paraelectric SbSI, neutral Sb vacancy (V_Sb), 24-atom supercell, referenced to the pure elements / r2SCAN+rVV10 (remark: doubtful: it includes the strain energy of another functional's geometry) / defect formation enthalpy ΔHf 2.75 eV
LiLa4CuO8 [Cmmm], neutral O vacancy (next to 1 Cu and 1 Li), 28-atom cell, from the pure elements / SevenNet-0 (machine-learned potential) / defect formation enthalpy ΔHf 2.14 eV
SiGe [P1], neutral Ge-on-Si antisite (site 1 of 5), 30-atom cell, Si-rich / PBE / defect formation enthalpy ΔHf -0.04 eV
Si2CGe [R3m], neutral Si on the Ge site (Si_Ge) (site 1 of 2), 32-atom supercell, referenced to the pure elements / LDA / defect formation enthalpy ΔHf -0.34 eV
Y2Sc2InN5 [C2/m], neutral Sc on the Y site (Sc_Y), 30-atom supercell, referenced to the pure elements / PBE / defect formation enthalpy ΔHf -0.28 eV
MgCdZn2O4 [P3m1], neutral H interstitial (H_i), 32-atom supercell, referenced to the pure elements / PET-OMat-S (machine-learned potential) / defect formation enthalpy ΔHf 0.32 eV
In4Sb3As [P-43m], neutral Sb vacancy (V_Sb), 32-atom supercell, referenced to the pure elements / r2SCAN (remark: doubtful: it includes the strain energy of another functional's geometry) / defect formation enthalpy ΔHf 2.61 eV
SnBiSbTe4 [R3m], neutral Bi on the Sn site (Bi_Sn), 28-atom supercell, referenced to the pure elements / PET-OMat-S (machine-learned potential) (remark: doubtful: it includes the strain energy of another functional's geometry) / defect formation enthalpy ΔHf 0.52 eV
ZrSn4S10 [P-3m1], neutral Sn self-interstitial (Sn_i), 45-atom supercell, referenced to the pure elements / LDA (remark: doubtful: it includes the strain energy of another functional's geometry) / defect formation enthalpy ΔHf 0.44 eV
rock-salt YN [Fm-3m], neutral Li interstitial (Li_i), in the yttrium-rich limit, using a cell of 32 atoms / MACE-MPA-0 (machine-learned potential) / defect formation enthalpy ΔHf 2.15 eV
TiVCu3In3 [P4mm], neutral vanadium vacancy (Vac_V), 32-atom supercell, referenced to the pure elements / revPBE (remark: doubtful: it includes the strain energy of another functional's geometry) / defect formation enthalpy ΔHf -1.13 eV
Na3VO4 [I-42m], neutral O vacancy (Vac_O), 32-atom supercell, referenced to the pure elements / PBE (remark: doubtful: it includes the strain energy of another functional's geometry) / defect formation enthalpy ΔHf 5.23 eV